First-principles data

Crystal  Space group  System  Theory  Scalar surface stress ½ Tr f (positive if tensile) [N/m]
AgNi(SO4)2  P-1  (10-2) surface, ending in O over O  DFT (r2SCAN)  1.1
zirconium disilicide (ZrSi2)  Cmcm  (001) surface plane, outermost layer half a layer of ZrSi2, subsurface ZrSi2  DFT (r2SCAN)  1.5
ScPd2Zn2  C2/m  (001) surface, ending in Zn over Pd  DFT (r2SCAN)  1.5
C40 tantalum digermanide(10-10)  -  outermost layer half a layer of Ta, subsurface 2 Ge  DFT (r2SCAN)  1.2
nickel palladium telluride (NiPdTe)  Pnma  (001) surface plane, outermost layer Te, subsurface Pd  DFT (r2SCAN)  0.0
cadmium beryllium telluride (Cd3BeTe4)  I-42m  (001) surface plane, outermost layer half a layer of Cd, subsurface 2 Te  r²SCAN+rVV10  0.1
ordered ZnTe0.5S0.5(010)  Cm  outermost layer Zn2TeS, subsurface Zn2TeS  DFT (r2SCAN)  0.2
Al2SrTe2Se2(011)  Cccm  outermost layer TeSe, subsurface SrAl2  r²SCAN+rVV10  0.9